First-principles data

r²SCAN+rVV10//rev-vdW-DF2 predicts that Co(0001) with adsorbed BHCl$_{2}$ (remark: the same calculation in rev-vdW-DF2 missed its lab check on binding energies) has an adsorption free energy in the harmonic approximation at 200 °C and 10 Pa of -0.64 eV, an adsorption free energy in the harmonic approximation at 300 °C and 10 Pa of -0.38 eV and an adsorption free energy in the harmonic approximation at 400 °C and 10 Pa of -0.13 eV.
optB88-vdW//rev-vdW-DF2 predicts that NH3 adsorbed on Mo(110) (remark: the same calculation in rev-vdW-DF2 missed its lab check on binding energies) has an adsorption free energy in the harmonic approximation at 200 °C and 10 Pa of 0.00 eV, an adsorption free energy in the harmonic approximation at 300 °C and 10 Pa of 0.22 eV and an adsorption free energy in the harmonic approximation at 400 °C and 10 Pa of 0.43 eV.
optB88-vdW//rev-vdW-DF2 gives atomic F adsorbed on Ni-terminated δ-Ni2Si(100) (axes b < a < c) (remark: the same calculation in rev-vdW-DF2 missed its lab check on binding energies) an adsorption free energy in the harmonic approximation at 200 °C and 10 Pa of -3.72 eV, an adsorption free energy in the harmonic approximation at 300 °C and 10 Pa of -3.51 eV and an adsorption free energy in the harmonic approximation at 400 °C and 10 Pa of -3.31 eV.
optB88-vdW//rev-vdW-DF2 gives cyclo[CHCHCHCHCHCHCHCH]* on Cu(111) (remark: the same calculation in rev-vdW-DF2 missed its lab check on binding energies) an adsorption free energy in the harmonic approximation at 200 °C and 10 Pa of -0.38 eV, an adsorption free energy in the harmonic approximation at 300 °C and 10 Pa of -0.11 eV and an adsorption free energy in the harmonic approximation at 400 °C and 10 Pa of 0.16 eV.
optB88-vdW//rev-vdW-DF2 predicts that CH$_{3}$C(CH$_{2}$)NCCH$_{2}$ adsorbed on the Si-terminated NiSi$_{2}$(111) surface (remark: the same calculation in rev-vdW-DF2 missed its lab check on binding energies) has an adsorption free energy in the harmonic approximation at 200 °C and 10 Pa of -0.87 eV, an adsorption free energy in the harmonic approximation at 300 °C and 10 Pa of -0.55 eV and an adsorption free energy in the harmonic approximation at 400 °C and 10 Pa of -0.24 eV.
optB88-vdW//rev-vdW-DF2 predicts that I(ads) on Rh(111) (remark: the same calculation in rev-vdW-DF2 missed its lab check on binding energies) has an adsorption free energy in the harmonic approximation at 200 °C and 10 Pa of -2.30 eV, an adsorption free energy in the harmonic approximation at 300 °C and 10 Pa of -2.09 eV and an adsorption free energy in the harmonic approximation at 400 °C and 10 Pa of -1.88 eV.
rev-vdW-DF2 gives Ir(211) with adsorbed NHNH (remark: this method missed its lab check on binding energies) an adsorption free energy in the harmonic approximation at 200 °C and 10 Pa of -1.73 eV, an adsorption free energy in the harmonic approximation at 300 °C and 10 Pa of -1.47 eV and an adsorption free energy in the harmonic approximation at 400 °C and 10 Pa of -1.22 eV.
RPBE//rev-vdW-DF2 gives CH$_{3}$I/Ti$_{5}$Si$_{3}$(0001) with mixed Si/Ti termination (remark: the same calculation in rev-vdW-DF2 missed its lab check on binding energies; its magnetic state may differ from rev-vdW-DF2's; the program warned about an electronic state; some starts fell apart, so it may be short-lived) an adsorption free energy in the harmonic approximation at 200 °C and 10 Pa of 0.59 eV, an adsorption free energy in the harmonic approximation at 300 °C and 10 Pa of 0.80 eV and an adsorption free energy in the harmonic approximation at 400 °C and 10 Pa of 1.02 eV.
r²SCAN+rVV10//rev-vdW-DF2 gives Ru(CH2CHCHCH2)(PhEt) adsorbed on Ru(10-11) (PhEt: ethylbenzene) (remark: the same calculation in rev-vdW-DF2 missed its lab check on binding energies) an adsorption free energy in the harmonic approximation at 200 °C and 10 Pa of -4.39 eV, an adsorption free energy in the harmonic approximation at 300 °C and 10 Pa of -4.09 eV and an adsorption free energy in the harmonic approximation at 400 °C and 10 Pa of -3.79 eV.
optB88-vdW//rev-vdW-DF2 gives Si-terminated TiSi(210) (lattice constants b < c < a) with adsorbed Si$_{2}$Cl$_{6}$ (remark: the same calculation in rev-vdW-DF2 missed its lab check on binding energies) an adsorption free energy in the harmonic approximation at 200 °C and 10 Pa of 0.23 eV, an adsorption free energy in the harmonic approximation at 300 °C and 10 Pa of 0.50 eV and an adsorption free energy in the harmonic approximation at 400 °C and 10 Pa of 0.76 eV.
r²SCAN+rVV10//rev-vdW-DF2 gives cyclo[CH2CH2CH2CHCH] adsorbed on Si-terminated C49-TiSi2(021) (axes a < c < b) (remark: the same calculation in rev-vdW-DF2 missed its lab check on binding energies) an adsorption free energy in the harmonic approximation at 200 °C and 10 Pa of -0.08 eV, an adsorption free energy in the harmonic approximation at 300 °C and 10 Pa of 0.19 eV and an adsorption free energy in the harmonic approximation at 400 °C and 10 Pa of 0.47 eV.
rev-vdW-DF2 gives Ir(CH2CHCH2)(CO)3 adsorbed on Si-terminated IrSi(011) (axes b < a < c) (remark: this method missed its lab check on binding energies) an adsorption free energy in the harmonic approximation at 200 °C and 10 Pa of -1.29 eV, an adsorption free energy in the harmonic approximation at 300 °C and 10 Pa of -0.95 eV and an adsorption free energy in the harmonic approximation at 400 °C and 10 Pa of -0.61 eV.
rev-vdW-DF2 predicts that CH$_{3}$F adsorbed on θ-CuAl$_{2}$(001) with Al termination (remark: this method missed its lab check on binding energies) has an adsorption free energy in the harmonic approximation at 200 °C and 10 Pa of 0.77 eV, an adsorption free energy in the harmonic approximation at 300 °C and 10 Pa of 0.96 eV and an adsorption free energy in the harmonic approximation at 400 °C and 10 Pa of 1.15 eV.
RPBE//rev-vdW-DF2 predicts that SiF$_{2}$ surface species on an MoSi$_{2}$(112) slab (tetragonal, Si-terminated) (remark: the same calculation in rev-vdW-DF2 missed its lab check on binding energies) has an adsorption free energy in the harmonic approximation at 200 °C and 10 Pa of -0.02 eV, an adsorption free energy in the harmonic approximation at 300 °C and 10 Pa of 0.24 eV and an adsorption free energy in the harmonic approximation at 400 °C and 10 Pa of 0.50 eV.
r²SCAN+rVV10//rev-vdW-DF2 gives MoOBr$_{2}$ adsorbed on the Si-terminated Mo$_{5}$Si$_{3}$(110) surface (remark: the same calculation in rev-vdW-DF2 missed its lab check on binding energies) an adsorption free energy in the harmonic approximation at 200 °C and 10 Pa of -2.86 eV, an adsorption free energy in the harmonic approximation at 300 °C and 10 Pa of -2.54 eV and an adsorption free energy in the harmonic approximation at 400 °C and 10 Pa of -2.23 eV.
rev-vdW-DF2 predicts that CH$_{3}$C(CH$_{3}$)NH adsorbed on the Si-terminated TaSi$_{2}$(10-12) surface (remark: this method missed its lab check on binding energies) has an adsorption free energy in the harmonic approximation at 200 °C and 10 Pa of -0.30 eV, an adsorption free energy in the harmonic approximation at 300 °C and 10 Pa of -0.01 eV and an adsorption free energy in the harmonic approximation at 400 °C and 10 Pa of 0.29 eV.
optB88-vdW//rev-vdW-DF2 gives CH3C(CH2)NH2 adsorbed on Al/Ni-terminated NiAl(110) (remark: the same calculation in rev-vdW-DF2 missed its lab check on binding energies) an adsorption free energy in the harmonic approximation at 200 °C and 10 Pa of 0.31 eV, an adsorption free energy in the harmonic approximation at 300 °C and 10 Pa of 0.56 eV and an adsorption free energy in the harmonic approximation at 400 °C and 10 Pa of 0.81 eV.
RPBE//rev-vdW-DF2 gives Al(C$_{2}$H$_{5}$)$_{2}$Cl adsorbed on the Al-terminated RuAl(100) surface (remark: the same calculation in rev-vdW-DF2 missed its lab check on binding energies) an adsorption free energy in the harmonic approximation at 200 °C and 10 Pa of 0.71 eV, an adsorption free energy in the harmonic approximation at 300 °C and 10 Pa of 1.01 eV and an adsorption free energy in the harmonic approximation at 400 °C and 10 Pa of 1.31 eV.
optB88-vdW//rev-vdW-DF2 gives SiH$_{3}$OC(CH$_{3}$)(CHC(CH$_{3}$)(O)) adsorbate on the Ni/Si-terminated (111) surface of NiSi (remark: the same calculation in rev-vdW-DF2 missed its lab check on binding energies; a lower, chelated state may have been missed) an adsorption free energy in the harmonic approximation at 200 °C and 10 Pa of -0.77 eV, an adsorption free energy in the harmonic approximation at 300 °C and 10 Pa of -0.46 eV and an adsorption free energy in the harmonic approximation at 400 °C and 10 Pa of -0.16 eV.
RPBE//rev-vdW-DF2 gives TaBr$_{4}$ adsorbed on the N-terminated (10-11) surface of ε-TaN (remark: the same calculation in rev-vdW-DF2 missed its lab check on binding energies; some starts fell apart, so it may be short-lived) an adsorption free energy in the harmonic approximation at 200 °C and 10 Pa of -1.95 eV, an adsorption free energy in the harmonic approximation at 300 °C and 10 Pa of -1.65 eV and an adsorption free energy in the harmonic approximation at 400 °C and 10 Pa of -1.35 eV.
rev-vdW-DF2 predicts that CH$_{3}$(ads) on PtSi(011) (b < a < c setting) with outermost Si layer (remark: this method missed its lab check on binding energies) has an adsorption free energy in the harmonic approximation at 200 °C and 10 Pa of -1.78 eV, an adsorption free energy in the harmonic approximation at 300 °C and 10 Pa of -1.55 eV and an adsorption free energy in the harmonic approximation at 400 °C and 10 Pa of -1.31 eV.
r²SCAN+rVV10//rev-vdW-DF2 predicts that AlF/IrAl(110) with mixed Al/Ir termination (remark: the same calculation in rev-vdW-DF2 missed its lab check on binding energies) has an adsorption free energy in the harmonic approximation at 200 °C and 10 Pa of -2.60 eV, an adsorption free energy in the harmonic approximation at 300 °C and 10 Pa of -2.36 eV and an adsorption free energy in the harmonic approximation at 400 °C and 10 Pa of -2.13 eV.
RPBE//rev-vdW-DF2 predicts that MoOCl$_{4}$ adsorbed on the Si-terminated Mo$_{3}$Si(110) surface (remark: the same calculation in rev-vdW-DF2 missed its lab check on binding energies) has an adsorption free energy in the harmonic approximation at 200 °C and 10 Pa of -0.21 eV, an adsorption free energy in the harmonic approximation at 300 °C and 10 Pa of 0.08 eV and an adsorption free energy in the harmonic approximation at 400 °C and 10 Pa of 0.36 eV.
rev-vdW-DF2 gives SiO surface species on an WSi$_{2}$(112) slab (tetragonal, Si-terminated) (remark: this method missed its lab check on binding energies) an adsorption free energy in the harmonic approximation at 200 °C and 10 Pa of -1.23 eV, an adsorption free energy in the harmonic approximation at 300 °C and 10 Pa of -0.98 eV and an adsorption free energy in the harmonic approximation at 400 °C and 10 Pa of -0.74 eV.
optB88-vdW//rev-vdW-DF2 predicts that W(110) with adsorbed (CH$_{3}$)$_{3}$CNH$_{2}$ (remark: the same calculation in rev-vdW-DF2 missed its lab check on binding energies) has an adsorption free energy in the harmonic approximation at 200 °C and 10 Pa of -0.17 eV, an adsorption free energy in the harmonic approximation at 300 °C and 10 Pa of 0.09 eV and an adsorption free energy in the harmonic approximation at 400 °C and 10 Pa of 0.35 eV.
optB88-vdW//rev-vdW-DF2 gives N2 adsorbed on Ru/Si-terminated CsCl-type RuSi(110) (remark: the same calculation in rev-vdW-DF2 missed its lab check on binding energies) an adsorption free energy in the harmonic approximation at 200 °C and 10 Pa of 0.58 eV, an adsorption free energy in the harmonic approximation at 300 °C and 10 Pa of 0.80 eV and an adsorption free energy in the harmonic approximation at 400 °C and 10 Pa of 1.02 eV.
rev-vdW-DF2 predicts that SiI$_{3}$CH$_{3}$ adsorbed on the Si-terminated NbSi$_{2}$(10-12) surface (remark: this method missed its lab check on binding energies; an adsorbed state has a lower form, perhaps behind a barrier) has an adsorption free energy in the harmonic approximation at 200 °C and 10 Pa of 0.58 eV, an adsorption free energy in the harmonic approximation at 300 °C and 10 Pa of 0.85 eV and an adsorption free energy in the harmonic approximation at 400 °C and 10 Pa of 1.11 eV.